First-principles data

- CaCu5 in P6/mmm, +1% isotropic strain within the (11-20) plane: PBEsol lattice parameter along the a axis 5.033 Å, c-axis length 4.020 Å, mass density 6.809 g/cm^3, nearest-neighbor distance averaged over all atoms 2.541 Å, shortest Cu–neighbor distance in the first coordination shell 2.469 Å, longest Cu bond length in the first coordination shell 2.517 Å [measured: unstrained CaCu5 (CaCu5 type, P6/mmm): a = 5.09, c = 4.09 Å]
- GeSi2 in P-3m1, under uniaxial strain of +2.4% in the [1-100] direction, other dimensions fixed: GFN1-xTB (tight binding) electron effective mass 0.32 m₀